Calculated properties

According to r²SCAN ΔSCF on r²SCAN+rVV10 geometries, a surface Ti atom (bonded to 5 N, and to Cl of the adsorbate; level with the adsorbate-free surface's top heavy atom; one of 4 alike) beside intact adsorbed SnCl4 on bare (100) face of TiN (surface coverage 0.86 nm⁻²) (remark: its lab check passed, but had no case like this) has a Ti 2p3/2 BE shift from the substrate signal of 0.28 eV, an initial-state part of BE(Ti 2p3/2) − BE(substrate Ti 2p3/2) of 0.38 eV and a ΔBE_final(Ti 2p3/2) vs. substrate peak of -0.10 eV.